Computed values

We ran r2SCAN+rVV10 on MgSe$_{2}$(110) covered by VIr$_{3}$(110) and found that its minimum atom–atom distance between film and substrate is 2.40 Å and its interface dipole potential is -0.492 eV. When a hexagonal Co(10$\bar{1}$0) contact to Sb$_{2}$Se$_{3}$(101) is calculated with r2SCAN+rVV10 with HSE06 band edges (remark: this method failed a lab check: a barrier's change between two metals on one substrate), the Φ$_{Bn}$ is 0.796 eV and the Φ$_{Bp}$ is 0.545 eV. When RbSmSe$_{2}$(10$\bar{1}$4) covered by Au(111), lattice match 2 is calculated with r2SCAN+rVV10, the minimum atom–atom distance between film and substrate is 2.63 Å and the interface dipole potential is 1.75 eV. When P-62m Pd2Ge(10-10) on P-62m Pd2Si(10-10), fit 2 is calculated with r2SCAN+rVV10, the work of separation W$_{sep}$ is 4.15 J m⁻², the minimum atom–atom distance between film and substrate is 2.40 Å and the work function of Pd$_{2}$Ge minus that of Pd$_{2}$Si is -0.0576 eV.